At the LDA level, Na3RbF4 (Cmmm, No. 65) (Imma-type order, 42% pairs of dissimilar atoms) (remark: doubtful: it includes the strain energy of another functional's geometry) shows an E_f of -2.76 eV atom⁻¹.
According to PBE, YCu (Pm-3m) (on the lattice of YRh) (remark: doubtful) has a D(E) averaged from about 0.2 eV below to about 0.2 eV above EF of 0.571 states/eV per atom and a mean Fermi velocity ⟨vF⟩ of 5.963 10⁵ m/s.
According to PBE, Li2InScO4 (P-3m1) has an atomic volume of 13.2 Å^3/atom.
At the PBE0@PBE level, inverse spinel magnesium gallium oxide (Imma, No. 74) shows a theoretical lowest direct band-gap energy E_dir of 5.163 eV.
At the MACE-MPA-0 (machine-learned potential) level, Ga7InAs8 (Pm) (remark: without LO-TO splitting) shows a highest Γ-point phonon frequency of 247 cm^-1.
According to PBEsol, Ruddlesden–Popper Li2La2Ti3O10 has an electron effective mass of 0.58 m0.
According to MACE-MPA-0+D3(BJ) (machine-learned potential), Ba2SrTi3O9 (Amm2, No. 38) ((001)-plane biaxial strain: +2.4%) has an atomic volume of 13.2 Å^3/atom.
According to PET-OMat-S (machine-learned potential), WVN2 (P6_3/mmc, No. 194) has an E_f of -0.76 eV atom⁻¹.
According to PBE+D3, a 2D sheet of Bi4Sb2Te9 (remark: doubtful) has a conduction band minimum below the vacuum level of 4.32 eV.
At the rigid-ion Morse (force field) level, GeSiO4 (P2_1/c, No. 14) shows an atomic volume of 8.9 Å^3/atom.
According to PBEsol, Zn2SSe (P3m1, No. 156) (P3m1-type order, 12% pairs of dissimilar atoms) has a density of 4.825 g cm⁻³, an average distance from each atom to its closest neighbor of 2.365 angstrom, a unit-cell edge length a of 3.885 angstrom and a lattice parameter c of 25.46 angstrom.
At the Tersoff (force field) level, 4H-Ge (P63/mmc) shows a bulk modulus of 76 GPa. In experiments on Ge (diamond, Fd-3m), the bulk modulus is 76 GPa.